Simulation summary

Compound & Space group & System & Theory & Remark & Result \\
\hline
wurtzite AlN & No. 186 & Y$_\text{Al}$–Zn$_\text{Al}$, charge 0, spin 1/2, about Cs symmetry, nucleus: N with 4 Al at 1.89 to 1.90 Å, 2.99 Å from the atom with the most spin, mean of 2 alike & HSE06 hybrid DFT & - & ¹⁴N isotropic hyperfine coupling constant 1.52 MHz; ¹⁴N dipolar HFCC A$_{dip}$ (A∥ = A$_{iso}$ + 2A_dip) 1.23 MHz; C$_{Q}$(¹⁴N) -0.15 MHz; quadrupole asymmetry parameter 0.62; net unpaired spin inside the atomic Voronoi polyhedron 0.020 electrons; atomic s spin population ρ$_{s}$ (PAW sphere) 0.001 electrons \\
wurtzite GaN & - & Sn$_\text{Ga}$–H$_\text{i}$, charge +1, spin 1/2, about Cs symmetry, nucleus: N with 3 Ga at 1.95 to 1.97 Å and 1 Sn at 2.08 Å, 2.08 Å from the atom with the most spin & r2SCAN on HSE06 geometries & this charge is never the stable one; in a test radical the isotropic part was over 25% off the all-electron value & ¹⁴N isotropic hyperfine coupling constant 38.2 MHz; ¹⁴N dipolar HFCC A$_{dip}$ (A∥ = A$_{iso}$ + 2A_dip) 6.48 MHz \\
BN & F-43m & vanadium (V, which isn't a vacancy) on B's site, charge +1, spin 1/2, about D2d symmetry, nucleus: N with 3 B at 1.55 to 1.57 Å and 1 V at 1.79 Å, 1.79 Å from the atom with the most spin, mean of 4 alike & r2SCAN on HSE06 geometries & in a test radical the isotropic part was over 25% off the all-electron value & ¹⁴N isotropic hyperfine coupling constant -3.48 MHz; ¹⁴N dipolar HFCC A$_{dip}$ (A∥ = A$_{iso}$ + 2A_dip) 0.98 MHz \\